First-principles data

crystal & system & method & remark & result \\
\hline
single magnesium adatom on a bare TaC(100) surface & unreacted with the surface & PBEsol & the same calculation in r2SCAN+rVV10 missed its lab check & adatom adsorption energy vs. free atom, sign chosen so that positive means bound 1.21 eV \\
reaction Al(dmap)Cl2* → AlCl2* + dmap* on Al/Cu-terminated η2-CuAl(001) (axes b < c < a) & dmap: 1-dimethylamino-2-propoxide & r2SCAN+rVV10//rev-vdW-DF2 & this method puts whole depositions too far uphill & reaction energy for separately adsorbed reactants and products 0.60 eV \\
amorphous oxide of In and Zn in the atomic ratio 1:2 & Zn atom (bonded to 4 O at 1.91 to 1.95 Å), defect-free, quenched sample 5 & r2SCAN with semicore states & such values missed their lab check; a learned potential made the glass & ⁶⁷Zn quadrupolar coupling constant C_Q 12.2 MHz \\
reaction Ru(C6H6)(tmm)* → Ru(cyclo[CCHCHCHCHCH])(tmm)* + H* on Ru(0001) precovered with 3.1 tmm per nm² & 1.59 nm² cell, tmm: trimethylenemethane & harmonic transition-state theory on RPBE//rev-vdW-DF2 & the barrier may be too high, as the path starts above the reactants' lowest state; may be too fast, as any rise to the separated fragments isn't counted & log10 of the reactive uptake coefficient at 300 °C, excluding site blocking by the layer -38.0 \\